First-principles data

Within r2SCAN, an O atom (bonded to 1 In and 2 Ga; 2.86 Å from the defect) at an O vacancy holding one H (charge -1; as H on metal; the missing O was bonded to 1 Ga and 2 Zn; nearest metals Ga at 1.8 Å, Zn at 2.1 Å, Zn at 2.6 Å, In at 2.9 Å and Ga at 3.1 Å) in a-InGaZnO₄ at a low density of 5.53 g/cm³ (remark: not checked against measurements; a learned potential made the glass; the structure isn't a minimum in HSE06; it may ionize in a larger cell; metals trap two of the electrons, and in HSE06 such forms are almost never as stable as charge +1; includes a lasting rearrangement of the glass; without the cell's charged background, about 0.2 eV higher per unit of positive charge; with the core hole its sign may differ) is found to have an initial-state O 1s binding energy relative to the average for oxygen in the defect-free film of 0.17 eV and an initial-state ΔBE(O 1s) vs. the same atom without the defect of 0.25 eV.